r²SCAN+SOC predicts that Rh6BSn4 (space group P63/mmc) has a density of states within about 0.4 eV of the Fermi level of 0.258 states/eV per atom.